First-principles data

1. dissociation of adsorbed IrO3 into adsorbed IrO2 and O on Ir(100): harmonic transition-state theory on RPBE//rev-vdW-DF2 (remark: no saddle, as the path falls straight to the products) log10(kf/s⁻¹) at 200 °C 12.0, log10(kf/s⁻¹) at 300 °C 12.1, log10(kf/s⁻¹) at 400 °C 12.2, log10 of the reverse rate constant in s⁻¹ at 300 °C, per site at unit coverages 2.6
2. reactant complex of the gas-phase ligand exchange Ir(EtCp)(CO)2 + AlCl3 → IrCl(CO)2 + Al(EtCp)Cl2, singlet state: PBE0-D3(BJ)//ωB97X-D3(BJ) (remark: not checked against measurements) enthalpy minus the summed enthalpies of the isolated reactants, all at 298 K -135.4 kJ/mol
3. gaseous ZnC12H37N5Si3, the monomer of Zn2(C6H19N4Si)2(hmds)2 (C6H19N4Si has SMILES CN(C)[Si]([NH-])(N(C)C)N(C)C), from the crystal with space group P21/c, 2 formula units per primitive cell: rev-vdW-DF2 permanent dipole moment 1.31 D
4. bond scission HCOOH(a) → COOH(a) + H(a) on Ru(10-15) with an ethylbenzene adlayer of 1.8 molecules/nm², 1.69 nm² cell, PhEt: ethylbenzene: optB88-vdW//rev-vdW-DF2 (remark: the same calculation in rev-vdW-DF2 missed its lab check on clean surfaces' barriers; any barrier to entering the layer is left out; the saddle is mainly another motion than the bond's breaking) transition-state level on the energy profile, with the gas-phase reactant as zero -1.11 eV
5. amorphous In-Ga mixed oxide with a molar In-to-Ga ratio of 1:1, O atom (bonded to 3 In and 1 Ga at 1.88 to 2.28 Å), quenched, defect-free, sample ID 5: HSE06 on r²SCAN geometries (remark: such values missed their lab check; a learned potential made the glass; the sign means little, as η is near 1) ¹⁷O quadrupolar coupling constant C_Q 3.00 MHz
6. monoclinic HfO2 (space group P21/c), Al on Hf's site next to a vacancy of O, on the O site with 3 Hf neighbours at a mean 2.08 Å, net spin 1 μB at charge +2 and 0 μB at charge +1, in a metastable form at charge +1: DD-r²SCAN (remark: from an extrapolated curve; such values missed their lab check) structural relaxation energy of the q = +2 state from the atomic positions of the q = +1 state 1.49 eV, dimensionless Huang–Rhys coupling constant S for the defect relaxing in charge state +2 from its charge +1 geometry 61
7. formation of one gas-phase V2F10 molecule from 2 formula units of solid VF5, chain structure, space group Pnma, 8 formula units per primitive cell: rev-vdW-DF2 (remark: this method missed its lab check on differences between like compounds) ZPE correction to the sublimation energy -2.3 kJ/mol
8. anatase TiO2 supercell of 16 formula units with 1 Sb substituting for Ti and 1 N for O, lowest-energy configuration found, zero stress, space group Pm, axes of the ideal anatase cell with a ≤ b: DFT (PBEsol) (remark: the same calculation in PBEsol on the r2SCAN+rVV10 structure missed its lab check) ε∞ along a 6.61, clamped-ion permittivity along the b axis 6.77, high-frequency dielectric constant along c 6.27
9. one Tl atom dissolved in the fluorosilicate dielectric (SiOF) with 7% F, mean of per-cell minimum-energy sites: r²SCAN+rVV10 on r²SCAN geometries (remark: not checked against measurements; the glass is a bond-switching model) (1+/0) level relative to the valence band maximum 5.29 eV
10. amorphous In-Ga mixed oxide with a molar In-to-Ga ratio of 2:1, O atom (bonded to 3 In and 1 Ga at 1.94 to 2.34 Å), quenched, defect-free, sample ID 8: HSE06 on r²SCAN geometries (remark: such values missed their lab check; a learned potential made the glass) ¹⁷O quadrupolar coupling constant C_Q -2.55 MHz
11. alpha-quartz silica (space group P3221), substitutional hafnium impurity at the silicon site complexed with a substitutional tin impurity at the silicon site (Hf_Si–Sn_Si), charge +1, spin 1/2, about C1 symmetry, nucleus: O with 1 Si at 1.62 Å and 1 Hf at 1.92 Å, 2.56 Å from the atom with the most spin: DD-PBE0 on HSE06 geometries Fermi contact hyperfine coupling a_iso of ¹⁷O -14.4 MHz, A_dip(¹⁷O) (A∥ = A_iso + 2A_dip) -5.48 MHz, nuclear quadrupole coupling constant of ¹⁷O -2.98 MHz, net spin within the atom's Voronoi cell 0.028 electrons
12. clean AlAs(001)-c(4×4)β, reaction SiH4(g) → SiH3* + H* (dissociative adsorption) at the two atoms of one dimer (bare As and bare As), the dimer is the middle one of its block, 1.28 nm² cell: transition-state theory on HSE06-D3(BJ)//r²SCAN+rVV10 (remark: r2SCAN+rVV10 missed its lab check on barriers) base-10 logarithm of the forward reaction rate (s⁻¹ per vacant site) for the gaseous reactant at 1 Torr and 400 °C -5.9, base-10 logarithm of the forward reaction rate (s⁻¹ per vacant site) for the gaseous reactant at 1 Torr and 550 °C -4.1, base-10 logarithm of the forward reaction rate (s⁻¹ per vacant site) for the gaseous reactant at 1 Torr and 700 °C -2.9, log_10 k(400 °C) for barrier crossing by the adsorbed reactant (k in s⁻¹) 0.5, log_10 k(550 °C) for barrier crossing by the adsorbed reactant (k in s⁻¹) 2.5, log_10 k(700 °C) for barrier crossing by the adsorbed reactant (k in s⁻¹) 3.9
13. Ag atom dissolved interstitially in amorphous Al3O3N, total cell charge 0, mean over cells of the lowest-energy site: r2SCAN meta-GGA (remark: this method missed its lab check; a learned potential made the glass) dNN of Ag 2.26 Å
14. gaseous SbCl2I, name: dichloroiodoantimony: binary-encounter-Bethe (BEB) theory on G0W0 levels//ωB97X-D3(BJ) (remark: not checked against measurements) total ionisation cross section σ_ion for 70 eV electrons 16.6 Å², total ionisation cross section σ_ion for 100 eV electrons 15.4 Å², total ionisation cross section σ_ion for 200 eV electrons 11.4 Å², total ionisation cross section σ_ion for 500 eV electrons 6.29 Å², total ionisation cross section σ_ion for 1000 eV electrons 3.72 Å²
15. hydroxyl-covered wurtzite-type ZnO(0001) bearing 5.6 bridge-bonded OH groups per square nanometer, C atom (in CH3O; bonded to 3 H and O) of the adsorbed product of the step OH* + MeOH → OMe* + H2O, areal coverage of 0.92 per square nanometer: r²SCAN ΔSCF on r²SCAN+rVV10 geometries (remark: not checked against measurements; the slab has an unscreened polarization field; the product may have lower forms) BE(C 1s) − BE(1s of C bonded to 3 H and O in gaseous MeOH) -2.68 eV, initial-state part of the C 1s shift (relative to C bonded to 3 H and O in gaseous MeOH) -0.89 eV, final-state (screening) part of the C 1s shift (relative to C bonded to 3 H and O in gaseous MeOH) -1.79 eV
16. interstitial H near the interface of ZrO2/SiO2 on Si(001), at 2.1 Å from interface 2 into a-SiO2 (first a-SiO2/ZrO2 interface), q = +1: bonded to 1 O, q = -1: bonded to 1 Zr: HSE06 hybrid DFT (remark: one site in one model) total spin moment in charge state +1 0.00 μ_B, shortest bond distance from the H atom, to a neighbouring O, charge state +1 0.970 Å, IAO charge on the hydrogen atom (q = +1) 0.41 e